Simulation summary

Compound  Symmetry  Case  Theory  Remark  log₁₀ K_eq for the pairing reaction X + Y ⇌ XY at 100 °C (dilute limit, concentrations normalized per host atom)  log₁₀ K_eq for the pairing reaction X + Y ⇌ XY at 400 °C (dilute limit, concentrations normalized per host atom)
Ir (iridium)  #225  Mn_Ir-H_i pair, 108-atom host supercell  r2SCAN meta-GGA  not checked against measurements; only an order of magnitude, with no vibrational entropy  3.1  2.3
NiAl (nickel monoaluminide)  #221  H_i-O_Ni defect pair (O off-center), CsCl-type structure, 108-site supercell  PBEsol on rescaled r²SCAN geometries  not checked against measurements; the lone H has another site of nearly the same energy; may include binding to the vacancy beside O; only an order of magnitude, with no vibrational entropy  4.7  2.6
Ru (ruthenium metal)  #194  W_Ru-N_i pair, 96-atom host supercell  PBEsol on rescaled r²SCAN geometries  not checked against measurements; only an order of magnitude, with no vibrational entropy  5.2  3.2
Cu (copper)  #225  Co_Cu-C_i pair, 108-atom host supercell  PBEsol on rescaled r²SCAN geometries  not checked against measurements; the functionals find different magnetic states; only an order of magnitude, with no vibrational entropy  14.3  8.3